| Compound | Space group | Case | Theory | Compression modulus [GPa] |
|---|---|---|---|---|
| Ba2CuO2Cl2 | I4/mmm | - | MACE-MPA-0 (machine-learned potential) | 36 |
| Zn₆NbZr | #38 | - | MACE-MPA-0 (machine-learned potential) | 143 |
| Ni₆Rh₂Mn | #12 | - | SevenNet-0 (machine-learned potential) | 193 |
| Al₂CuInO₄ | #187 | - | MACE-MPA-0 (machine-learned potential) | 144 |
| SnCuNi₂ | #123 | - | PET-OMat-S (machine-learned potential) | 147 |
| SrVS3 | Pm-3m | on the lattice of SrSiS3 | DFT-PBEsol | 88 |
| Zr2NbSb | Ama2 | - | PET-OMAD-S (machine-learned potential) | 117 |
| MgTl2Se4 | P-42m | - | DFT-PBEsol | 29 |
| PbGeTe6 | P4/mmm | - | MACE-MPA-0 (machine-learned potential) | 41 |
| AuNiRh₂Mg₄ | #166 | - | SevenNet-0 (machine-learned potential) | 107 |
| GaZnLa | #74 | - | PET-OMat-S (machine-learned potential) | 58 |
| Ni₂PdRhSi₂ | #99 | - | PET-OMat-S (machine-learned potential) | 197 |
| ZrWNbC3 | P3m1 | - | MACE-MPA-0 (machine-learned potential) | 334 |
| Ti₂Te | #194 | - | DFT-HSE06 | 108 |
| Ba₂SBr₂ | #166 | keeping the Pb₂SBr₂ lattice | r2SCAN+rVV10 | 54 |
| Mo₃C₂ | #63 | keeping the Fe₃C₂ lattice | DFT-r2SCAN | 901 |